Simulation summary

Formula & Space group & System & Functional & Result \\
\hline
ordered Hf$_{0.5}$Ti$_{0.5}$SeTe & - & freestanding sheet, +2% in-plane biaxial strain & DFT-PBE & mean distance to the nearest neighbour 2.685 Å; height between the outermost atoms 3.282 Å; shortest distance from Se to its first shell of neighbours 2.589 Å; longest distance from Se to its first shell of neighbours 2.660 Å \\
CuTe$_2$Br & - & freestanding sheet, keeping the CuTe$_2$Cl lattice & DFT-PBEsol & mean distance to the nearest neighbour 2.469 Å; height between the outermost atoms 3.157 Å; mean distance from the Br site to its 2 nearest neighbours 2.431 Å \\
Ga5Al2P2As5 & R3m & on the lattice of In5Al2P2As5 & DFT-PBEsol & mean distance to the nearest neighbour 2.540 Å; mean distance from the Ga site to its 4 nearest neighbours 2.555 Å \\
FeNi$_3$B$_2$ & No. 42 & +1.5% biaxial strain in (100), no Poisson relaxation & DFT-PBE & mean distance to the nearest neighbour 2.150 Å; shortest distance from B to its first shell of neighbours 2.112 Å; longest distance from B to its first shell of neighbours 2.181 Å \\
Pt3SSe5 & P3m1 & -1.5% uniaxial strain along [11-20], other dimensions held & PBE+D3(BJ) & mean distance to the nearest neighbour 2.490 Å; shortest distance from Se to its first shell of neighbours 2.498 Å; longest distance from Se to its first shell of neighbours 2.519 Å \\
hexagonal TiB$_2$ & - & +1.12% shear deformation between [0001] and [1-100] & DFT-PBE & mean distance to the nearest neighbour 1.956 Å; shortest distance from Ti to its first shell of neighbours 2.367 Å; longest distance from Ti to its first shell of neighbours 2.393 Å \\
Pb2HfTiO6 & Pmm2 & +2.4% biaxial strain in the (001) plane, other dimensions held & DFT-PBEsol & mean distance to the nearest neighbour 2.054 Å; shortest distance from Hf to its first shell of neighbours 1.994 Å; longest distance from Hf to its first shell of neighbours 2.202 Å \\
Pt$_3$Cd$_3$Ga$_2$ & No. 25 & uniaxial ε_[001] = +1.6%, ε$_⊥$ = 0 & DFT-PBE & mean distance to the nearest neighbour 2.628 Å; shortest distance from Ga to its first shell of neighbours 2.428 Å; longest distance from Ga to its first shell of neighbours 2.951 Å \\
cubic Si$_3$N$_4$ & - & +1.6% biaxial strain in (110), no Poisson relaxation & DFT-r2SCAN & mean distance to the nearest neighbour 1.821 Å; shortest distance from Si to its first shell of neighbours 1.786 Å; longest distance from Si to its first shell of neighbours 1.905 Å \\
Y$_2$Sc$_2$InN$_5$ & No. 139 & +1% biaxial strain in (001), no Poisson relaxation & DFT-PBE & mean distance to the nearest neighbour 2.284 Å; shortest distance from In to its first shell of neighbours 2.390 Å; longest distance from In to its first shell of neighbours 2.514 Å \\
Na$_2$Ni$_2$CS & No. 99 & +2% biaxial strain in (001), no Poisson relaxation & DFT-PBEsol & mean distance to the nearest neighbour 2.302 Å; shortest distance from S to its first shell of neighbours 2.321 Å; longest distance from S to its first shell of neighbours 2.321 Å \\
V$_3$Cr$_3$Ga$_2$ & No. 25 & +3.38% shear deformation between [001] and [010] & DFT-PBE & mean distance to the nearest neighbour 2.375 Å; shortest distance from Cr to its first shell of neighbours 2.240 Å; longest distance from Cr to its first shell of neighbours 2.933 Å \\
NbRu & P-6m2 & on the lattice of MoRu & DFT-PBEsol & mean distance to the nearest neighbour 2.710 Å; mean distance from the Nb site to its 12 nearest neighbours 2.725 Å \\
WC-type NbN & - & +1% biaxial strain in (0001), no Poisson relaxation & DFT-PBE & mean distance to the nearest neighbour 2.248 Å; shortest distance from Nb to its first shell of neighbours 2.248 Å; longest distance from Nb to its first shell of neighbours 2.248 Å \\
Lu2ScAlO6 & P4/mmm & on the lattice of La2ScAlO6 & DFT-PBEsol & mean distance to the nearest neighbour 2.061 Å; mean distance from the Lu site to its 12 nearest neighbours 2.763 Å \\
ordered SnSe$_{0.25}$Te$_{0.75}$ & No. 123 & keeping the Pb$_4$SeTe$_3$ lattice & DFT-PBEsol & mean distance to the nearest neighbour 3.132 Å; mean distance from the Sn site to its 6 nearest neighbours 3.184 Å \\